Calculated properties

At the LDA level, Ti₃Nb₃C₄ [P3m1, No. 156] (with the lattice vectors of Ti₃V₃C₄) shows a mean distance to the nearest neighbour of 2.049 Å and a mean distance from the Nb site to its first shell of neighbours of 2.107 Å.
According to GGA-PBEsol, Na₃AsSe₃ [P2₁3, No. 198] (+2.4% biaxial strain parallel to (001), zero out-of-plane strain) has a mean distance to the nearest neighbour of 2.666 Å, a shortest distance from Se to its first shell of neighbours of 2.418 Å and a longest distance from Se to its first shell of neighbours of 2.421 Å.
According to GGA-PBEsol, Mn₅Si₃ [P6₃/mcm, No. 193] (+3% biaxial strain parallel to (0001), zero out-of-plane strain) has a mean distance to the nearest neighbour of 2.326 Å, a shortest distance from Si to its first shell of neighbours of 2.346 Å and a longest distance from Si to its first shell of neighbours of 2.709 Å.
At the r²SCAN level, Si₅C₃ [Cm, No. 8] (strained +1.5% in shear between [001] and [010]) shows a mean distance to the nearest neighbour of 1.945 Å, a shortest distance from Si to its first shell of neighbours of 1.871 Å and a longest distance from Si to its first shell of neighbours of 2.252 Å.
At the GGA-PBEsol level, Cr₃SnP [P4̄2₁m, No. 113] (with the lattice vectors of Cr₃GeP) shows a mean distance to the nearest neighbour of 2.274 Å and a mean distance from the Sn site to its 14 nearest neighbours of 2.844 Å.
At the GGA-PBE level, SnTi₂CGe₂ [P3m1, No. 156] (with the lattice vectors of SnSi₂CGe₂) shows a mean distance to the nearest neighbour of 2.317 Å and a mean distance from the Ti site to its 4 nearest neighbours of 2.358 Å.
According to GGA-PBEsol, Zr₅CN₄ [C2/m, No. 12] (+3% biaxial strain parallel to (001), zero out-of-plane strain) has a mean distance to the nearest neighbour of 2.294 Å, a shortest distance from Zr to its first shell of neighbours of 2.280 Å and a longest distance from Zr to its first shell of neighbours of 2.388 Å.
According to GGA-PBE, FeNiTi₂O₆ [R3, No. 146] (+2% biaxial strain parallel to (0001), zero out-of-plane strain) has a mean distance to the nearest neighbour of 1.948 Å, a shortest distance from Ni to its first shell of neighbours of 2.124 Å and a longest distance from Ni to its first shell of neighbours of 2.150 Å.
According to GGA-PBEsol, a sheet of GaS (+1.5% uniaxial strain in its plane, at right angles to a shortest lattice vector) (remark: doubtful) has a mean distance to the nearest neighbour of 2.329 Å and a shortest distance from Ga to its first shell of neighbours of 2.329 Å.
At the r²SCAN level, TaNb₂P₃ [Fdd2, No. 43] (strained +3% in shear between [010] and [001]) shows a mean distance to the nearest neighbour of 2.517 Å, a shortest distance from P to its first shell of neighbours of 2.516 Å and a longest distance from P to its first shell of neighbours of 2.554 Å.
According to GGA-PBEsol, CuCoAl [Pmmm, No. 47] (with the lattice vectors of CuRhAl) has a mean distance to the nearest neighbour of 2.473 Å and a mean distance from the Co site to its 10 nearest neighbours of 2.552 Å.
At the GGA-PBE level, ordered In₀.₅Al₀.₅Sb [P4̄m2, No. 115] (with the lattice vectors of GaAlSb₂) shows a mean distance to the nearest neighbour of 2.660 Å and a mean distance from the In site to its 4 nearest neighbours of 2.756 Å.
At the r²SCAN level, LaMg₂ [Fd3̄m, No. 227] (with the lattice vectors of LaAl₂) shows a mean distance to the nearest neighbour of 3.038 Å and a mean distance from the Mg site to its 6 nearest neighbours of 2.873 Å.
According to GGA-PBEsol, melilite-type Ba₂CoSi₂O₇ (strained +1.5% in shear between [110] and [001]) has a mean distance to the nearest neighbour of 1.831 Å, a shortest distance from Si to its first shell of neighbours of 1.613 Å and a longest distance from Si to its first shell of neighbours of 1.680 Å.
According to r²SCAN, WV3Si2Ge2 [Pm] (+4.5% shear strain between [010] and [100]) has a mean distance to the nearest neighbour of 2.518 Å, a shortest distance from Si to its first shell of neighbours of 2.496 Å and a longest distance from Si to its first shell of neighbours of 3.064 Å.
At the LDA level, a 2D sheet of germanium phosphide (GeP) (biaxially strained in plane by +2.25%) shows a mean distance to the nearest neighbour of 2.341 Å, a height between the outermost atoms of 4.811 Å, a shortest distance from Ge to its first shell of neighbours of 2.330 Å and a longest distance from Ge to its first shell of neighbours of 2.471 Å.